When the reaction Rh(CH2CHCHCH2)(Cp)* → Rh(CH2CHCCH2)(Cp)* + H* on Rh(211) precovered with 7.9 NH per nm² (cell cross-section 1.78 nm^2) is calculated with harmonic transition-state theory on optB88-vdW//rev-vdW-DF2 (remark: the same calculation in rev-vdW-DF2 missed its lab check on clean surfaces' barriers; may be too fast, as any rise to the separated fragments isn't counted), the 200 °C forward rate constant, log10(k/s⁻¹) is 4.8, the 300 °C forward rate constant, log10(k/s⁻¹) is 6.1, the 400 °C forward rate constant, log10(k/s⁻¹) is 7.0 and the log10 of the reactive sticking coefficient at 300 °C, neglecting site blocking by the layer is -1.8.
When splitting of Mo(PF2)(PF3)3* into co-products Mo(PF2)(PF3)2* and PF3* on the (110) face of molybdenum is calculated with harmonic transition-state theory on r2SCAN+rVV10//rev-vdW-DF2 (remark: the same calculation in rev-vdW-DF2 missed its lab check on barriers; no saddle, as the path falls straight to the products), the 200 °C forward rate constant, log10(k/s⁻¹) is 10.8, the 300 °C forward rate constant, log10(k/s⁻¹) is 11.3, the 400 °C forward rate constant, log10(k/s⁻¹) is 11.6 and the log10 of the reverse rate coefficient in s⁻¹ per surface site at 300 °C, for unit coverages of the reacting species is 8.1.
When C2H2 decomposition (C2H2* → 2 CH*) on Al/Co-terminated CoAl(110) predosed with 4.4 CO per nm² (cell cross-section 0.91 nm^2) is calculated with harmonic transition-state theory on optB88-vdW//rev-vdW-DF2 (remark: the same calculation in rev-vdW-DF2 missed its lab check on clean surfaces' barriers), the 200 °C forward rate constant, log10(k/s⁻¹) is -5.1, the 300 °C forward rate constant, log10(k/s⁻¹) is -1.9, the 400 °C forward rate constant, log10(k/s⁻¹) is 0.4 and the log10 of the reverse rate coefficient in s⁻¹ per surface site at 300 °C, for unit coverages of the reacting species is 3.7.
We ran harmonic transition-state theory on r2SCAN+rVV10//rev-vdW-DF2 on the reaction NH3* + O* → NH2* + OH* on Ir(100) (remark: the same calculation in rev-vdW-DF2 missed its lab check on barriers; a lower minimum lies just before the saddle) and found that its 200 °C forward rate constant per site at unit coverages, log10(k/s⁻¹) is 7.1, its 300 °C forward rate constant per site at unit coverages, log10(k/s⁻¹) is 8.0 and its 400 °C forward rate constant per site at unit coverages, log10(k/s⁻¹) is 8.6.
We ran harmonic transition-state theory on RPBE//rev-vdW-DF2 on the reaction Hf(CH3O)(MeCp)* → Hf(CH3O)* + (MeCp)* on Hf/N-terminated HfN(100) and found that its 200 °C forward rate constant, log10(k/s⁻¹) is -11.0, its 300 °C forward rate constant, log10(k/s⁻¹) is -6.9, its 400 °C forward rate constant, log10(k/s⁻¹) is -4.0 and its log10 of the reverse rate coefficient in s⁻¹ per surface site at 300 °C, for unit coverages of the reacting species is 6.4.
When the surface reaction cyclo[C(CF3)CHC(CF3)OSiO](ads) → SiOC(CF3)(CHC(CF3)(O))(ads) on Cu(111) is calculated with harmonic transition-state theory on rev-vdW-DF2 (remark: this method missed its lab check on barriers; only an estimate, as no saddle converged), the 200 °C forward rate constant, log10(k/s⁻¹) is 3.0, the 300 °C forward rate constant, log10(k/s⁻¹) is 4.7, the 400 °C forward rate constant, log10(k/s⁻¹) is 6.0 and the log10 kr (s⁻¹) for the reverse reaction at 300 °C is 13.1.
We ran harmonic transition-state theory on RPBE//rev-vdW-DF2 on the reaction Ni(iPr-dad)2* → Ni(CH3CH(CH2)NCHCHNCH(CH3)CH3)(iPr-dad)* + H* on Al-terminated NiAl(100) (iPr-dad: 1,4-diisopropyl-1,4-diazabutadiene) and found that its 200 °C forward rate constant, log10(k/s⁻¹) is 1.8, its 300 °C forward rate constant, log10(k/s⁻¹) is 3.8, its 400 °C forward rate constant, log10(k/s⁻¹) is 5.1, its log10 of the reverse rate coefficient in s⁻¹ per surface site at 300 °C, for unit coverages of the reacting species is -25.6 and its log10 γ at 300 °C, γ = reaction probability per gas-surface collision is -16.7.
When the reaction Ru(acac)2(CO)2* → Ru(acac)(CO)2* + acac* on Ru(10-15) precovered with 5.9 Al per nm² (1.69 nm² cell, acac: acetylacetonate) is calculated with harmonic transition-state theory on RPBE//rev-vdW-DF2 (remark: the barrier may be too high, as the path starts above the reactants' lowest state; an earlier saddle may be higher; may be too fast, as any rise to the separated fragments isn't counted), the 200 °C forward rate constant, log10(k/s⁻¹) is 5.9, the 300 °C forward rate constant, log10(k/s⁻¹) is 7.0, the 400 °C forward rate constant, log10(k/s⁻¹) is 7.8 and the log10 γ at 300 °C, γ = reaction probability per gas-surface collision is -0.3.
When the reaction WH2Cp2* → WH2(Cp)* + (Cp)* on W(110) is calculated with harmonic transition-state theory on rev-vdW-DF2 (remark: this method missed its lab check on barriers; an adsorbate's ring lies on the surface, and has nearly left its metal; the barrier may be too low, as DFT didn't follow the whole path; the barrier may be far too high, as the path may not begin at the reactant's lowest pose; it probably has a faster way to split), the 200 °C forward rate constant, log10(k/s⁻¹) is 8.0, the 300 °C forward rate constant, log10(k/s⁻¹) is 8.8 and the 400 °C forward rate constant, log10(k/s⁻¹) is 9.4.
We ran harmonic transition-state theory on RPBE//rev-vdW-DF2 on MoBr2* → MoBr* + Br* on the Si-terminated (10-11) surface of hexagonal MoSi2 and found that its 200 °C forward rate constant, log10(k/s⁻¹) is 9.2, its 300 °C forward rate constant, log10(k/s⁻¹) is 9.8 and its 400 °C forward rate constant, log10(k/s⁻¹) is 10.2.
We ran harmonic transition-state theory on r2SCAN+rVV10//rev-vdW-DF2 on the reaction HCl* → Cl* + H* on Ru/Si-terminated CsCl-type RuSi(110) precovered with 3.1 Cl per nm² (cell cross-section 0.97 nm^2) (remark: the same calculation in rev-vdW-DF2 missed its lab check on clean surfaces' barriers; an adsorbed state may be short-lived) and found that its 200 °C forward rate constant, log10(k/s⁻¹) is 12.5, its 300 °C forward rate constant, log10(k/s⁻¹) is 12.4 and its 400 °C forward rate constant, log10(k/s⁻¹) is 12.4.
When the reaction CoH(PF3)4* → Co(PF3)4* + H* on Co/Si-terminated CoSi2(110) is calculated with harmonic transition-state theory on optB88-vdW//rev-vdW-DF2 (remark: the same calculation in rev-vdW-DF2 missed its lab check on barriers), the 200 °C forward rate constant, log10(k/s⁻¹) is 8.0, the 300 °C forward rate constant, log10(k/s⁻¹) is 8.9, the 400 °C forward rate constant, log10(k/s⁻¹) is 9.5, the log10 of the reverse rate coefficient in s⁻¹ per surface site at 300 °C, for unit coverages of the reacting species is 11.6 and the log10 γ at 300 °C, γ = reaction probability per gas-surface collision is -2.6.
We ran harmonic transition-state theory on rev-vdW-DF2 on the splitting of adsorbed SiFCH3 into adsorbed SiCH3 and one fluorine adatom on the silicon-terminated (210) face of HfSi (axis lengths b < c < a) (remark: this method missed its lab check on barriers) and found that its 200 °C forward rate constant, log10(k/s⁻¹) is 11.4, its 300 °C forward rate constant, log10(k/s⁻¹) is 11.6, its 400 °C forward rate constant, log10(k/s⁻¹) is 11.8 and its log10 of the reverse rate coefficient in s⁻¹ per surface site at 300 °C, for unit coverages of the reacting species is 11.3.
We ran harmonic transition-state theory on r2SCAN+rVV10//rev-vdW-DF2 on the reaction Al(CH3CH(CH2)CH3)(iPr-amd)* → Al(iPr-amd)* + CH3CH(CH2)CH3* on Al-terminated Ni2Al3(10-11) (iPr-amd: N,N'-diisopropylacetamidinate) (remark: the same calculation in rev-vdW-DF2 missed its lab check on barriers; a much lower path may exist) and found that its 200 °C forward rate constant, log10(k/s⁻¹) is 0.9, its 300 °C forward rate constant, log10(k/s⁻¹) is 3.4, its 400 °C forward rate constant, log10(k/s⁻¹) is 5.2 and its log10 of the reverse rate coefficient in s⁻¹ per surface site at 300 °C, for unit coverages of the reacting species is 5.7.
We ran harmonic transition-state theory on optB88-vdW//rev-vdW-DF2 on the reaction AlH3(N(CH3)3)* → AlH2(N(CH3)3)* + H* on Al-terminated Al3Ta(110) precovered with 5.7 I per nm² (cell cross-section 1.4 nm^2) (remark: the same calculation in rev-vdW-DF2 missed its lab check on clean surfaces' barriers; the layer rearranges into a higher form than its reference, and a lower one may exist; an adsorbed state may be short-lived; may be too fast, as any rise to the separated fragments isn't counted) and found that its 200 °C forward rate constant, log10(k/s⁻¹) is 9.7, its 300 °C forward rate constant, log10(k/s⁻¹) is 10.3 and its 400 °C forward rate constant, log10(k/s⁻¹) is 10.7.
When the CH2NH2* → CH2* + NH2* step on Al-terminated D0₂₃ ZrAl3(110) is calculated with harmonic transition-state theory on RPBE//rev-vdW-DF2, the 200 °C forward rate constant, log10(k/s⁻¹) is -1.5, the 300 °C forward rate constant, log10(k/s⁻¹) is 1.3, the 400 °C forward rate constant, log10(k/s⁻¹) is 3.3 and the log10 of the reverse rate coefficient in s⁻¹ per surface site at 300 °C, for unit coverages of the reacting species is -9.9.
When H loss from adsorbed SiHCl3 to give SiCl3* and H* on the Co/Si termination of CoSi(100) after preadsorption of 3.4 CO/nm² (cell cross-section 1.17 nm^2) is calculated with harmonic transition-state theory on RPBE//rev-vdW-DF2 (remark: an adsorbed state may be short-lived; an earlier saddle may be higher; may be too fast, as any rise to the separated fragments isn't counted), the 200 °C forward rate constant, log10(k/s⁻¹) is 5.1, the 300 °C forward rate constant, log10(k/s⁻¹) is 6.4 and the 400 °C forward rate constant, log10(k/s⁻¹) is 7.3.
When the reaction Al(CH3)2Cl* → Al(CH3)2* + Cl* on Al-terminated θ-CuAl2(001) precovered with 2.2 hfac per nm² (1.83 nm² cell, hfac: hexafluoroacetylacetonate) is calculated with harmonic transition-state theory on RPBE//rev-vdW-DF2 (remark: the layer rearranges into a lower form than its reference; the layer has a lower arrangement that the search missed; the surface itself rearranges; counts from the reactant's rearranged layer; the top may be too high, as its layer is in a higher form than the reactant's; the search may have missed a lower arrangement of the layer; may be too fast, as any rise to the separated fragments isn't counted; the reactant is unbound in this method, so this means little), the 200 °C forward rate constant, log10(k/s⁻¹) is 4.4, the 300 °C forward rate constant, log10(k/s⁻¹) is 5.9 and the 400 °C forward rate constant, log10(k/s⁻¹) is 6.9.
We ran harmonic transition-state theory on optB88-vdW//rev-vdW-DF2 on the decomposition of Ni(CO)4* to Ni(CO)3* + CO* on N(CH3)2-covered Ni/Si-terminated NiSi(111) at 2.6 N(CH3)2/nm² (cell cross-section 1.16 nm^2) (remark: the same calculation in rev-vdW-DF2 missed its lab check on clean surfaces' barriers; the layer rearranges into a higher form than its reference, and a lower one may exist; may be too fast, as any rise to the separated fragments isn't counted) and found that its 200 °C forward rate constant, log10(k/s⁻¹) is 6.0, its 300 °C forward rate constant, log10(k/s⁻¹) is 6.6 and its 400 °C forward rate constant, log10(k/s⁻¹) is 7.1.